DFT results

Compound & Space group & Theory & Hole effective mass (harmonic mean over directions) [m_0] \\
\hline
Ge8S4TeSe3 & Cm & GLLB-SC & 0.331 \\